Nb3InBi in I4/mmm by r2SCAN+rVV10 -> net spin moment 0.00 μB per atom
CoRuWTe6 in Pnma by r2SCAN+rVV10 -> net spin moment 0.00 μB per atom
CuGe2As3 in Cc by r²SCAN -> net spin moment 0.00 μB per atom
Zr2CuSi in P21/m by r²SCAN -> net spin moment 0.00 μB per atom
Na4Sn2OsVO12 in P-1 by r²SCAN (remark: the magnetic order is undecided) -> net spin moment 0.05 μB per atom
Mo3C2 in P-3m1 by r²SCAN -> net spin moment 0.00 μB per atom
ordered Mg0.5Zn0.5SiAs2 in I-4 by HSE -> net spin moment 0.00 μB per atom
Mn5C2 in C2/c by r²SCAN -> net spin moment 0.18 μB per atom
BaNi2HfO6 in Pm by r2SCAN+U (remark: the magnetic order is undecided) -> net spin moment 0.00 μB per atom
Y4ZrSi in Cmcm by r²SCAN (remark: the magnetic order is undecided) -> net spin moment 0.13 μB per atom
BiGaO3 in Pm by optB86b-vdW -> net spin moment 0.00 μB per atom
RbB4CN3 in Amm2 by r2SCAN+rVV10 -> net spin moment 0.00 μB per atom
NaCuMn3Se4 in P-43m by r²SCAN -> net spin moment 0.00 μB per atom
Pt2CuGa in Pmmn by r²SCAN -> net spin moment 0.00 μB per atom
Ba3Sn3N4 in P1 by r²SCAN -> net spin moment 0.00 μB per atom
Zn6Fe10S21 in P1 by r²SCAN -> net spin moment 0.00 μB per atom
LiMn2Ga in Fm-3m by r²SCAN -> net spin moment 0.00 μB per atom
Mg5B4 in P-6m2 by r²SCAN -> net spin moment 0.00 μB per atom
WFe in P63/mmc by r²SCAN -> net spin moment 0.00 μB per atom
hafnia in Pa-3 by r²SCAN -> net spin moment 0.00 μB per atom
Sr5P2O2 in Pnma by r²SCAN -> net spin moment 0.00 μB per atom
SrNd2Cu2O6 in I4/mmm by r²SCAN (remark: 4f moments left out) -> net spin moment 0.00 μB per atom
LiNiGa2 in Fm-3m by r²SCAN -> net spin moment 0.00 μB per atom
NiTi2V2N3 in P3 by r²SCAN -> net spin moment 0.04 μB per atom